Calculated properties

According to HSEsol, the magnesium selenide MgSe (P63/mmc) has a static dielectric constant κ of 14. According to HSE, calcite-type AlBO3 has a static dielectric constant κ of 8. At the PBE0 level, pyrite-type SiO2 (Pa-3) shows a static dielectric constant κ of 14. In experiments on SiO2 (phase not stated), the static permittivity is 3.9. At the HSE level, the yttrium scandium oxide YScO3 (Pnma) shows a static dielectric constant κ of 26. In experiments on YScO3 (amorphous), the static permittivity is 17 (film).